DFT results

MoNb2S6, two-dimensional (2D) nanosheet; GFN1-xTB (tight binding); calculated band gap 0.00 eV
ZnRh3La2 [R-3m, no. 166]; vdW-DF3-opt1; calculated band gap 0.00 eV
stillwellite-type lead borophosphate, +1.2% biaxial strain in the (10-10) plane; HSE06; calculated band gap 6.00 eV
MnCo2Pt9 [P4/mmm]; HSE03; calculated band gap 0.00 eV